DFT results

Crystal; Case; Method; C 2p character of the excess-electron orbital in the rearranged anion [%]; S 3p character of the excess-electron orbital in the rearranged anion [%]; Cu 3d character of the excess-electron orbital in the rearranged anion [%]; Cl 3p character of the excess-electron orbital in the rearranged anion [%]; Root-mean-square radius of the orbital occupied by the excess electron in the rearranged anion [angstrom]
gaseous CuCl(SMe2); name: chloro(dimethyl sulfide)copper; ωB97M-V//ωB97X-D3(BJ); 34; 26; 25; 8; 2.0